At the DFT (r2SCAN) level, a defect pair of magnesium at the silicon position and a native carbon interstitial in 4H-SiC (energetically preferred configuration in each charge state) (remark: not checked against measurements) shows a relaxation volume ΔV_rel of the -2 charge state, Fermi energy at the valence band edge of 18.4 Å^3, a relaxation volume at charge -2, Fermi level at the bottom of the conduction band of 17.6 Å^3, a dΔE_f/dε for (001) in-plane biaxial strain (positive in tension), q = -2, εF = 0 at the VBM of -440 meV/%, a strain derivative of the defect formation energy for uniaxial stress along [100] (tensile strain positive), charge state -2, EF at the VBM, minimum over defect orientations of -294 meV/% and an upper limit over orientations of the formation energy vs. tensile strain slope, uniaxial stress along [100], charge -2, Fermi energy at the valence band edge of -117 meV/%. According to hybrid DFT (HSE06), a defect pair of tin at the gallium position and a native nitrogen interstitial in hexagonal GaN (energetically preferred configuration in each charge state) (remark: the pair may not be bound; not checked against measurements) has a relaxation volume ΔV_rel of the +2 charge state, Fermi energy at the valence band edge of 20.2 Å^3, a relaxation volume at charge +2, Fermi level at the bottom of the conduction band of 32.4 Å^3, a dΔE_f/dε for (001) in-plane biaxial strain (positive in tension), q = +2, εF = 0 at the VBM of -486 meV/%, a strain derivative of the defect formation energy for uniaxial stress along [100] (tensile strain positive), charge state +2, EF at the VBM, minimum over defect orientations of -190 meV/% and an upper limit over orientations of the formation energy vs. tensile strain slope, uniaxial stress along [100], charge +2, Fermi energy at the valence band edge of -116 meV/%.